At the PBEsol level, V substituting for In in chalcopyrite CuInS2 (space group I-42d) (1 in 8) shows a substitution energy of 0.0 eV.
At the PBEsol level, Sb(Bi) (site 3 of 3) in BiTeO₄ (space group P1) (1 in 8) (remark: doubtful: the cell isn't fully relaxed) shows a substitution energy of 0.0 eV.
At the r2SCAN level, Bi(Ta) (site 1 of 2) in Ta₂TiSiC₄ (space group P3m1) (1 in 8) shows a substitution energy of 4.6 eV.
According to r2SCAN, O(N) (site 3 of 3) in Ti₅NbC₃N₃ (space group P3m1) (1 in 12) has a substitution energy of -2.0 eV.
At the HSE06 level, In(Au) (next to 10 Au and 2 Ni) in NiAu₇ (space group Fm3̄m) (1 in 28) shows a substitution energy of -0.8 eV.
At the PBEsol level, Ge(As) (site 4 of 4) in BiAs₂S₄ (space group P1) (1 in 8) shows a substitution energy of 0.3 eV.
At the LDA level, Pt(Pd) in ZrPdIn₅ (space group P4/mmm) (1 in 4) (remark: doubtful: it includes the strain energy of another functional's geometry) shows a substitution energy of 0.0 eV.
According to PET-OMat-S (machine-learned potential), Ga(Al) (next to 11 Al, 2 Cu, 1 Ir and 1 Ru) in RuIrCu₂Al₈ (space group C222) (1 in 24) has a substitution energy of 0.3 eV.